tetragonal Ag₂CuSbSe₄ in No. 121, n-type carriers by r2SCAN with spin–orbit coupling (remark: The undoped crystal's own electrons and holes change the coefficient by 10 μV/K or more up to 10²⁰ per cm³ at 300 K, up to 10²⁰ at 600 K and up to 10²¹ at 900 K, and the second set's often at heavier doping and lower temperature too. Those values, of which some even have their sign reversed, hang on the overlap, and on giving electrons and holes the same relaxation time. r2SCAN can close a real gap) -> S at carrier concentration 1e+18 cm⁻³ and T = 600 K 15 μV K⁻¹, S at carrier concentration 1e+19 cm⁻³ and T = 600 K 14 μV K⁻¹, S at carrier concentration 1e+20 cm⁻³ and T = 600 K 1 μV K⁻¹, S at carrier concentration 1e+21 cm⁻³ and T = 600 K -60 μV K⁻¹
AlAs, positive charge carriers (holes) by HSE06 with spin–orbit coupling -> S at carrier concentration 1e+18 cm⁻³ and T = 600 K 606 μV K⁻¹, S at carrier concentration 1e+19 cm⁻³ and T = 600 K 409 μV K⁻¹, S at carrier concentration 1e+20 cm⁻³ and T = 600 K 225 μV K⁻¹, S at carrier concentration 1e+21 cm⁻³ and T = 600 K 94 μV K⁻¹
delafossite LuAgO₂, n-type carriers by r2SCAN with spin–orbit coupling -> S at carrier concentration 1e+18 cm⁻³ and T = 600 K -518 μV K⁻¹, S at carrier concentration 1e+19 cm⁻³ and T = 600 K -322 μV K⁻¹, S at carrier concentration 1e+20 cm⁻³ and T = 600 K -144 μV K⁻¹, S at carrier concentration 1e+21 cm⁻³ and T = 600 K -41 μV K⁻¹
monoclinic KH₃PO₃F in No. 14, positive charge carriers (holes) by HSE06 with spin–orbit coupling (remark: The holes are so heavy that they may hop rather than move in bands, which the calculation assumes) -> S at carrier concentration 1e+18 cm⁻³ and T = 600 K 774 μV K⁻¹, S at carrier concentration 1e+19 cm⁻³ and T = 600 K 575 μV K⁻¹, S at carrier concentration 1e+20 cm⁻³ and T = 600 K 376 μV K⁻¹, S at carrier concentration 1e+21 cm⁻³ and T = 600 K 171 μV K⁻¹
monoclinic TiNb₂O₇ in No. 8, positive charge carriers (holes) by HSE06 with spin–orbit coupling (remark: The holes are so heavy that they may hop rather than move in bands, which the calculation assumes) -> S at carrier concentration 1e+18 cm⁻³ and T = 600 K 801 μV K⁻¹, S at carrier concentration 1e+19 cm⁻³ and T = 600 K 603 μV K⁻¹, S at carrier concentration 1e+20 cm⁻³ and T = 600 K 403 μV K⁻¹, S at carrier concentration 1e+21 cm⁻³ and T = 600 K 195 μV K⁻¹
rhombohedral Ga₃O₃(PO₄) in No. 160, n-type carriers by HSE06 with spin–orbit coupling -> S at carrier concentration 1e+18 cm⁻³ and T = 600 K -452 μV K⁻¹, S at carrier concentration 1e+19 cm⁻³ and T = 600 K -259 μV K⁻¹, S at carrier concentration 1e+20 cm⁻³ and T = 600 K -96 μV K⁻¹
tetragonal Li₂TeO₄ in No. 91, n-type carriers by HSE06 with spin–orbit coupling -> S at carrier concentration 1e+18 cm⁻³ and T = 600 K -521 μV K⁻¹, S at carrier concentration 1e+19 cm⁻³ and T = 600 K -324 μV K⁻¹, S at carrier concentration 1e+20 cm⁻³ and T = 600 K -145 μV K⁻¹, S at carrier concentration 1e+21 cm⁻³ and T = 600 K -38 μV K⁻¹
high-temperature monoclinic BiPO₄, positive charge carriers (holes) by r2SCAN with spin–orbit coupling -> S at carrier concentration 1e+18 cm⁻³ and T = 600 K 683 μV K⁻¹, S at carrier concentration 1e+19 cm⁻³ and T = 600 K 485 μV K⁻¹, S at carrier concentration 1e+20 cm⁻³ and T = 600 K 294 μV K⁻¹, S at carrier concentration 1e+21 cm⁻³ and T = 600 K 141 μV K⁻¹
zircon-type ScPO₄ in No. 141, positive charge carriers (holes) by HSE06 with spin–orbit coupling -> S at carrier concentration 1e+18 cm⁻³ and T = 600 K 752 μV K⁻¹, S at carrier concentration 1e+19 cm⁻³ and T = 600 K 554 μV K⁻¹, S at carrier concentration 1e+20 cm⁻³ and T = 600 K 358 μV K⁻¹, S at carrier concentration 1e+21 cm⁻³ and T = 600 K 186 μV K⁻¹
orthorhombic GaVO₄ in No. 63, positive charge carriers (holes) by r2SCAN with spin–orbit coupling -> S at carrier concentration 1e+18 cm⁻³ and T = 600 K 691 μV K⁻¹, S at carrier concentration 1e+19 cm⁻³ and T = 600 K 493 μV K⁻¹, S at carrier concentration 1e+20 cm⁻³ and T = 600 K 299 μV K⁻¹, S at carrier concentration 1e+21 cm⁻³ and T = 600 K 138 μV K⁻¹
tetragonal ordered MgSe₀.₂S₀.₈ in No. 139, n-type carriers by HSE06 with spin–orbit coupling -> S at carrier concentration 1e+18 cm⁻³ and T = 600 K -534 μV K⁻¹, S at carrier concentration 1e+19 cm⁻³ and T = 600 K -337 μV K⁻¹, S at carrier concentration 1e+20 cm⁻³ and T = 600 K -153 μV K⁻¹, S at carrier concentration 1e+21 cm⁻³ and T = 600 K -45 μV K⁻¹
triclinic BaH₂SiP₄O₁₄ in No. 2, n-type carriers by r2SCAN with spin–orbit coupling -> S at carrier concentration 1e+18 cm⁻³ and T = 600 K -506 μV K⁻¹, S at carrier concentration 1e+19 cm⁻³ and T = 600 K -310 μV K⁻¹, S at carrier concentration 1e+20 cm⁻³ and T = 600 K -134 μV K⁻¹
rhombohedral AgBiSe2 in R-3m, holes by r2SCAN with spin–orbit coupling (remark: The undoped crystal's own electrons and holes change the coefficient by 10 μV/K or more up to 10¹⁸ per cm³ at 300 K, up to 10¹⁹ at 600 K and up to 10²⁰ at 900 K, and the second set's often at heavier doping and lower temperature too. Those values hang on the gap, and on giving electrons and holes the same relaxation time. r2SCAN usually makes a gap too narrow. HSE06 gives these bands a gap of 0.38 eV) -> S at carrier concentration 1e+18 cm⁻³ and T = 600 K 144 μV K⁻¹, S at carrier concentration 1e+19 cm⁻³ and T = 600 K 308 μV K⁻¹, S at carrier concentration 1e+20 cm⁻³ and T = 600 K 286 μV K⁻¹, S at carrier concentration 1e+21 cm⁻³ and T = 600 K 118 μV K⁻¹
Ag3AsO4 in R3c, holes by r2SCAN with spin–orbit coupling (remark: The undoped crystal's own electrons and holes change the coefficient by 10 μV/K or more up to 10¹⁸ per cm³ at 300 K, up to 10²⁰ at 600 K and up to 10²⁰ at 900 K, and the second set's often at heavier doping and lower temperature too. Those values, of which some even have their sign reversed, hang on the gap, and on giving electrons and holes the same relaxation time. r2SCAN usually makes a gap too narrow. HSE06 gives these bands a gap of 1.40 eV) -> S at carrier concentration 1e+18 cm⁻³ and T = 600 K -237 μV K⁻¹, S at carrier concentration 1e+19 cm⁻³ and T = 600 K 22 μV K⁻¹, S at carrier concentration 1e+20 cm⁻³ and T = 600 K 364 μV K⁻¹, S at carrier concentration 1e+21 cm⁻³ and T = 600 K 184 μV K⁻¹
tetragonal Al₂BiAs in No. 122, n-type carriers by HSE06 with spin–orbit coupling -> S at carrier concentration 1e+18 cm⁻³ and T = 600 K -458 μV K⁻¹, S at carrier concentration 1e+19 cm⁻³ and T = 600 K -295 μV K⁻¹, S at carrier concentration 1e+20 cm⁻³ and T = 600 K -168 μV K⁻¹, S at carrier concentration 1e+21 cm⁻³ and T = 600 K -78 μV K⁻¹
ScNb3(PO4)6 in R3, electrons by r2SCAN with spin–orbit coupling (remark: The electrons are so heavy that they may hop rather than move in bands, which the calculation assumes) -> S at carrier concentration 1e+18 cm⁻³ and T = 600 K -774 μV K⁻¹, S at carrier concentration 1e+19 cm⁻³ and T = 600 K -576 μV K⁻¹, S at carrier concentration 1e+20 cm⁻³ and T = 600 K -377 μV K⁻¹, S at carrier concentration 1e+21 cm⁻³ and T = 600 K -175 μV K⁻¹